* MoSSe, freestanding sheet, biaxial in-plane strain ε = +3%: vdW-DF-cx (remark: doubtful) E_vac − E_CBM 4.18 eV